First-principles data

Q: What does transition-state theory on HSE06-D3(BJ)//r2SCAN+rVV10 give for the reaction OH* + triazole → C2H2N3* + H2O (triazole = 1,2,4-triazole) on methylated amorphous SiO2 (a model of SiOCH), with 2.8 Si-CH3 and 1.4 OH per nm² (1.45 nm² cell, gas at 10 Pa) (remark: r2SCAN+rVV10 missed its lab check on sticking probabilities; one patch of a glass that a learned potential made; the slab may have a lower form)?
A: The Arrhenius activation energy of the reaction from the adsorbed state (250 °C) is 1.53 eV, the log10 of the rate constant of the reaction from the adsorbed state in s⁻¹ (250 °C) is -2.7, the log10 of the reverse rate constant in s⁻¹ (250 °C) is 8.3 and the log10 of the reaction probability per collision (250 °C) is -10.8.